crystal & symmetry & functional & remark & net spin moment [μB/atom] \\
\hline
InNbO4 & C2/m & HSE06 & - & 0.0 \\
Ni4Li3SbO8 & P-1 & r²SCAN+U & - & 0.0 \\
AlGa7Ag8O16 & P1 & r²SCANh & - & 0.0 \\
MnCo & P4/nmm & r2SCAN & - & 0.0 \\
Sn8Ge7IrF48 & Fmmm & r²SCAN0 & the magnetic order is undecided & 0.0 \\
GaAg6Mg3 & P21/m & r2SCAN & - & 0.0 \\
orthorhombic strontium cerium oxide & - & HSE06 & - & 0.0 \\
Zn7AgY16S32 & P-43m & r²SCANh & - & 0.0 \\